DFT results

Q: What does DFT-PBEsol give for the band of the Mo-O stretch of O bonded to Mo (one mode per cell) at the reacting site before the step O-H* + O-MoOCl3* → (O)2MoOCl2* + HCl (earlier: MoOCl4 binds at O-H and loses Cl as HCl) on amorphous SiO2 with 4.1 OH/nm² (in-plane cell area of 1.5 nm²) (remark: one small patch, and a learned potential made the glass)?
A: The mean length of the bonds involved in the stretch is 1.662 Å.